Calculated properties

| compound | system | theory | remark | result |
|---|---|---|---|---|
| bare amorphous InGaZnO4 | F atom (in ClF2; bonded to Cl, and to In of the surface) of reacted ClF3 (split into ClF2 (on In and O) and F (on Zn)), coverage 0.86 per nm² | r2SCAN ΔSCF on r2SCAN+rVV10 geometries | not checked against measurements; one small patch, and a learned potential made the glass; other products may be lower | initial-state part of the F 1s shift (relative to F bonded to Cl in gaseous ClF3, a mean over 3 such atoms) -0.40 eV |
| clean Ge(100)-p(2×2) surface with asymmetric dimers | F atom (in F2S; bonded to S; one of 2 alike) of reacted SF4 (split into F2S (on Ge) and 2 × F (on Ge)), adsorbate coverage of 0.78 per nm² | r2SCAN ΔSCF on r2SCAN+rVV10 geometries | not checked against measurements; other products may be lower | initial-state part of the F 1s shift (relative to F bonded to S in gaseous SF4, a mean over 4 such atoms) 0.39 eV |